DFT results

DFT-PBEsol run on tetragonal AlBAs2 [P-4m2], at p = 6 GPa finished: (V − V0)/V0 = -5.430 %